Computed values

tetragonal intermetallic Nb5Pd4Au in P4/mmm, (110) surface, film thickness 7.9 Å; DFT-HSE06 (remark: doubtful: it includes the strain energy of another functional's geometry); surface energy per unit area: 2.22 J/m2